ωB97M-V//ωB97X-D3(BJ) gives gaseous SeMe(NEt2) (name: (diethylamido)(methyl)selenium) a Se 4p share of the extra electron's orbital in the fragmented anion of 90 %, a H 1s share of the extra electron's orbital in the fragmented anion of 4 % and a root-mean-square radius of the extra electron's orbital in the fragmented anion of 1.8 Å.